Simulation summary

Compound & System & Method & Remark & Log10 of the equilibrium fractional coverage by the intact molecule, ignoring reactions (250 °C) \\
\hline
amorphous HfO2 with 6.7 OH per nm² & tetraisopropoxohafnium adsorbed, 2.39 nm² cell, gas at 10 Pa & transition-state theory on optB88-vdW//r²SCAN+rVV10 & not checked against measurements; one patch of a glass that a learned potential made & 0.0 \\
clean Pt(111) & tetrakis(dimethylamido)hafnium adsorbed on a full inhibitor layer of butylphosphonic acid (bound by BuPO3H2 → PC4H10O3* + ½ H2; 4.8 per nm²), surface cell area 1.67 nm², p = 10 Pa & transition-state theory on optB88-vdW//r²SCAN+rVV10 & not checked against measurements; with estimated vibrations & -5.4 \\
bare W(110) & HfCl4 adsorbed on a full inhibitor layer of phenylphosphonic acid (bound by PhPO3H2 → PC6H6O3* + ½ H2; 2.0 per nm²), 1.48 nm² cell, gas at 10 Pa & transition-state theory on rev-vdW-DF2//r²SCAN+rVV10 & not checked against measurements; with estimated vibrations & -3.8 \\
methyl-terminated amorphous SiO2 with residual OH (2.8 Si-CH3 and 1.4 OH per nm²), a model of SiOCH & bis(1-dimethylamino-2-propoxo)nickel adsorbed on a full inhibitor layer of (dimethylamino)trimethylsilane (bound by SiMe3(NMe2) + H* → SiC3H9* + C2H7N; 0.7 per nm²), surface cell area 1.45 nm², p = 10 Pa & transition-state theory on HSE06-D3(BJ)//r²SCAN+rVV10 & not checked against measurements; one patch of a glass that a learned potential made; the slab may have a lower form; with estimated vibrations & -6.6 \\
bare cubic TaN(100), distorted & (benzene)(1,3-cyclohexadiene)ruthenium adsorbed, 1.54 nm² cell, gas at 10 Pa & transition-state theory on rev-vdW-DF2//r²SCAN+rVV10 & not checked against measurements; a structure isn't fully relaxed; crowded by its periodic images; its electronic state is in doubt; the adsorbed molecule has a nearly broken bond; the ideal slab's distortion is peculiar to this cell & 0.0 \\
TiN(111) with NH adsorbed at full coverage in the would-be N positions of the next layer & tetrakis(ethylmethylamido)hafnium adsorbed, surface cell area 1.47 nm², p = 10 Pa & transition-state theory on optB88-vdW//r²SCAN+rVV10 & not checked against measurements & -5.4 \\
clean Cu(111) & tricarbonyl(trimethylenemethane)ruthenium adsorbed on a full inhibitor layer of (dimethylamino)dimethyl(octyl)silane (bound by SiMe2(nOct)(NMe2) → SiC12H28N* + ½ H2; 1.3 per nm²), surface cell area 1.48 nm², p = 10 Pa & transition-state theory on r²SCAN+rVV10 & not checked against measurements; with estimated vibrations & -8.8 \\
β-Si3N4(0001) with 6.0 OH and 6.0 NH per nm², carrying the product of O-H* + Mo(MeCp)(CO)2(NO) → O-Mo(CO)2(NO)* + MeCpH & H2 adsorbed, surface cell area 1.50 nm², p = 10 Pa & transition-state theory on ωB97M-V//r²SCAN+rVV10 & not checked against measurements; the precursor's own reaction is doubtful; the slab has a lower form & -7.9 \\